Computed values

crystal; symmetry; case; functional; remark; density of states within about 0.4 eV of the Fermi level [states/eV per atom]
Ca2MgZnBi4; I-4m2; neutral Zn-on-Bi antisite (4-fold site), 32-atom cell; HSE06; doubtful; 0.207